RuSb/ZnO(0001) interface by r²SCAN → interface energy per unit area 1.08 J/m^2
largely disordered Pt3La on amorphous Al2O3 with 4.5 O/nm² between them by r²SCAN (remark: a learned potential made the glass) → Φm of the separated electrode 3.231 eV
AlSb/AlAs0.5Sb0.5 on GaSb(001) by HSE06 + spin-orbit coupling → ΔEc (AlAs₀.₅Sb₀.₅ relative to AlSb) -0.336 eV, ΔEv (AlSb relative to AlAs₀.₅Sb₀.₅) 0.200 eV, computed band gap of AlSb 1.456 eV, computed band gap of AlAs₀.₅Sb₀.₅ 1.320 eV
interface between Ru(0001) and LaScO₃(100) by r²SCAN+rVV10 with HSE06 band edges → electron Schottky barrier 2.43 eV
film of a-Dy₀.₈Si₀.₂O₁.₆ on InP by r²SCAN with hybrid band edges (remark: a learned potential made the glass; this method failed its lab check; 4f levels left out) → conduction-band offset ΔEc (Dy₀.₈Si₀.₂O₁.₆ relative to InP) 2.626 eV, valence-band offset ΔEv (barrier for holes) 2.166 eV
film of a-Ga₀.₇Al₀.₃O₁.₅ on GaN by dielectric-dependent PBE0 (remark: a learned potential made the glass) → computed Eg,ins 5.378 eV
InAlN (In content 12.5%)/AlGaN (Al content 68.75%) heterostructure grown on GaN(0001) by HSE06 + spin-orbit coupling → ΔEc (Al₀.₆₈₇₅Ga₀.₃₁₂₅N relative to In₀.₁₂₅Al₀.₈₇₅N) 0.155 eV, computed band gap of In₀.₁₂₅Al₀.₈₇₅N 4.338 eV, computed band gap of Al₀.₆₈₇₅Ga₀.₃₁₂₅N 4.447 eV
Ag/GaAs junction, Ag(110) on GaAs(110), with S_As at the interface, 2D concentration of 2.2×10¹⁴ atoms per cm² by HSE06 (remark: a lone dopant may differ; an idealized interface; the same calculation in r2SCAN failed its lab check on Si and Ge) → substitutional impurity energy on the arsenic site in the bulk region of GaAs, referenced to the principal interface site 1.23 eV, energy difference ΔE (As site in the 2nd GaAs atomic plane minus main interfacial site) 0.16 eV, energy change on moving the impurity from the main interface site to the As site in the first atomic layer of GaAs 0.00 eV